Calculations on In2Ga2Al3As7 (R3m) with r²SCAN+rVV10 yield a calculated minimum vertical band gap of 0.604 eV.